Calculated properties

Formula, Space group, Theory, Remark, Conduction-band effective mass [m_e]
orthorhombic Sn2ZrHfO8, "Immm, orthorhombic", r²SCAN, -, 0.38
Al4P2AsSb, Pmm2, r²SCAN, -, 0.28
monoclinic PbMgSSe, "C2/m, monoclinic", r2SCAN+rVV10+SOC, doubtful, 0.36
CaAg2SeTe, P3m1, TASK, -, 0.20
monoclinic Zn2Be2Te3S, "Cm, monoclinic", HLE17, -, 0.28
KAlGeO4, I-4, PBEsol+D3(BJ), -, 0.48
orthorhombic SnSi3O8, "Immm, orthorhombic", PBEsol, -, 0.34
Al2AsSb, P3m1, LDA, -, 0.11
FrNa2TaO4, I-42m, LDA, -, 0.47
monoclinic InCsSe, "C2/m, monoclinic", rMS-RPBEl, -, 0.54
tetragonal InNaGeO4, "I-4, tetragonal", r²SCAN, -, 0.41
rhombohedral SnLu2MgO6, "R-3, rhombohedral", LDA, -, 0.38